{"formula": "tetragonal Mn2Ni2PdCu intermetallic", "sg": "I4/mmm", "xc": "N12", "N(E) within ~0.4 eV of EF [states/eV per atom]": 0.605, "spin polarization P close to the Fermi level [%]": -21.92, "largest on-site spin moment [μ_B]": 3.525}
{"formula": "tetragonal calcium zirconium platinum germanide (Ca2ZrPt3Ge4)", "sg": "P-4m2", "case": "arsenic at the germanium position (site 2 of 3), x_As = 12.5%", "xc": "hybrid DFT (HSE06)", "N(E) within ~0.4 eV of EF [states/eV per atom]": 0.332}
{"formula": "hexagonal ThPtAl intermetallic", "sg": "P-62m", "case": "(10-10) surface, 12.5 Å thick film", "xc": "DFT-PBEsol", "calculated band gap [eV]": 0.00}
{"formula": "monoclinic NbMo5 intermetallic", "sg": "C2/m", "case": "(010) surface, 4.5 Å thick film", "xc": "DFT (r2SCAN)", "N(E) within ~0.2 eV of EF [states/eV per atom]": 1.144}